DFT results

Crystal	Symmetry	Theory	L*	CIE a*	b* value	Chroma (C*_ab)
IrSc3	Cmcm, orthorhombic	r2SCAN	77	-2	9	9